First-principles data

Calculations on the gas-phase dissociation Hthd⁺ → (CH3)3CC(O)CHC(OH)C(CH2)(CH3)2⁺ (rearranged) + H (parent molecule: 2,2,6,6-tetramethyl-3,5-heptanedione (enol)) with ωB97M-V//ωB97X-D3(BJ) (remark: not checked against measurements) yield a dissociation energy D_0 of 1.16 eV. Calculations on an unsupported (-101) nanosheet comprising 8 cationic layers of m-ZrO2 (P21/c) (1 × (O → NH) per face per cell, cell area 35 Å²) with one-shot HSE06 on r2SCAN+rVV10 orbitals and geometries (remark: not checked against measurements) yield a surface energy σ (mean of both faces, relative to the crystal and free NH3 and H2O at 0 K) of 1.80 J/m², an energy with respect to the bulk monoclinic (P21/c) phase and isolated NH3 and H2O molecules at 0 K of 498.1 meV per cation and an E(products) − E(reactants) per O replaced by NH when the bare slab reacts with NH3 and liberates H2O of 0.966 eV. Calculations on the etch step (*Ge)2(*GeH)Si(OH) + HF(g) → (*Ge)2(*GeH)SiF + H2O(g) (HF replacing OH) on Si0.5Ge0.5(100), with OH on each dimer's Si and H on its Ge, on alternate sides of the row (at the Si that starts bonded to O at 1.66, Ge at 2.39, Ge at 2.39 and Ge at 2.46 Å, whose 1.66 Å bond breaks, 1.22 nm² cell) with r2SCAN+rVV10 (remark: one random arrangement of the alloy) yield a dipole change Δμ per cell along the outward surface normal (TS minus starting surface) of 0.12 e Å, a transition-state Hirshfeld charge of the reacting silicon atom of 0.18 e, a transition-state Hirshfeld charge of the reacting oxygen atom of -0.16 e, a transition-state Hirshfeld charge of the reacting fluorine atom of -0.25 e, a transition-state Hirshfeld charge of the reacting hydrogen atom of 0.14 e and a shift in the out-of-plane dipole per cell relative to the pre-step surface (positive toward vacuum, after reaction and loss of any volatile product) of -0.16 e Å. Calculations on a Zn atom (neighbours O at 1.90, 1.97, 2.03 and 2.27 Å; H at 1.85 Å; nearest metal Zn at 2.91 Å; 1.85 Å from the defect) at interstitial H (charge 0; as H on metal; nearest metals Zn at 1.7 Å, Zn at 1.9 Å, Ga at 2.9 Å, Zn at 3.6 Å and Ga at 3.7 Å) in amorphous ternary oxide containing gallium and zinc in a mole ratio of 1 to 2 with LAK on r2SCAN geometries (remark: a learned potential made the glass; the structure isn't a minimum in HSE06; this form is never the stable one in HSE06) yield an integrated s spin density within the atom's PAW sphere of -0.009 electrons, an on-site p spin magnetisation within the PAW radius of -0.005 electrons and a l = 2 spin population in the atom's PAW augmentation sphere of 0.059 electrons. With r2SCAN+rVV10, we obtain for one H2 molecule in hydrogenated amorphous carbon (a-C:H, 36 at.% H, C96H54 cell) (at rest in the deepest energy well of a single cell, centered 2.41 Å from the closest atom of the undisturbed matrix, with a closest H–H contact of 2.23 Å) (remark: the glass is a bond-switching model) a net charge of the molecule from Bader analysis of -0.01 e, a bond length r of the molecule of 0.748 angstrom, a largest shift in position of a host atom of 0.06 angstrom and a ΔE_strain of the amorphous host of 0.00 eV. With r2SCAN meta-GGA, we obtain for Te_Al at the unstable stacking fault along the 1/6[11-2] slip path on (111) in cubic Al (aluminium) (No. 225) a shortest interatomic distance from Te at the site adjacent to the fault plane (closest site) of 2.904 angstrom, a dNN(Te) far from the fault of 2.917 angstrom and a relaxation volume at a bulk-like site far from the fault plane of 14.1 Å^3. Calculations on electron attachment to an isolated NiBr(NH2) molecule with dissociation into neutral NiBr and the NH2⁻ anion with CCSD(T)//ωB97X-D3(BJ) (remark: not checked against measurements) yield a thermochemical threshold Eth(0 K) of 2.40 eV. With PBEsol on r2SCAN geometries, we obtain for Au_i in amorphous Ta50C25N25 (relaxation started from the biggest holes in the network, averaged over sites) (remark: not checked against measurements; a learned potential made the glass) a solution energy relative to bulk Au of 1.14 eV. Calculations on gaseous C2H5 (name: ethyl radical) with binary-encounter-Bethe (BEB) theory on Hartree-Fock orbitals with an ωB97M-V threshold yield a peak electron-impact total ionization cross section (TICS) of 5.76 Å². With harmonic transition-state theory on RPBE//rev-vdW-DF2, we obtain for the reaction acac* + CH3CH2OH* → Hacac* + CH3CH2O* on Ni(111) (Hacac: acetylacetone (enol), acac: acetylacetonate) a 300 °C reverse rate constant per site at unit coverages, log10(k/s⁻¹) of 9.4. Calculations on Bi_n (n = 3) on O-precovered Ru(0001) (¼ ML O in hcp hollows, 2×2 periodicity) (lowest-energy 3D or upright configuration) with r2SCAN+rVV10 (remark: the slab's magnetism may be an artefact) yield a minimum intra-cluster Bi-Bi bond length of 2.89 angstrom, a shortest adsorbate–Ru(surface) distance of 2.66 angstrom, a cluster net charge from Bader analysis of 0.66 e, a net Hirshfeld spin moment of the cluster of 0.0 μ_B and a metal–support adhesion energy of the whole cluster, with the free cluster held in its adsorbed shape (positive if bound) of 4.48 eV. With r2SCAN meta-GGA, we obtain for monoclinic (P21/c) HfO2 with La on 6.25% of the cation sites and Nb on 6.25% of the cation sites (stress-free, one quasi-random Hf28La2Nb2O64 cell) (remark: not checked against measurements) an energy relative to the polar orthorhombic Pca2_1 phase of -39.6 meV per formula unit.